r2SCAN on HSE06 geometries run on wurtzite AlN in P63mc, C on N's site next to Zr on Al's site, charge -1, spin 1/2, about Cs symmetry, nucleus: Al with 4 N at 1.84 to 1.90 Å, 3.22 Å from the atom with the most spin, mean of 2 alike finished: ²⁷Al quadrupolar coupling constant = -2.76 MHz, atomic spin population (Voronoi partitioning) = 0.013 electrons
PBEsol on HSE06 geometries run on corundum (aluminum oxide), carbon-zinc pair (C_{O}–Zn_{Al}), charge -1, spin 1, about C1 symmetry, nucleus: Al with 5 O at 1.87 to 2.01 Å and 1 C at 1.91 Å, 1.91 Å from the atom with the most spin finished: ²⁷Al quadrupolar coupling constant = -13.3 MHz, atomic spin population (Voronoi partitioning) = 0.013 electrons